DFT results

Formula; Symmetry; Method; Average volume per atom [Å³ per atom]
O6TcTi2; P21/c, monoclinic; r2SCAN+U; 10.5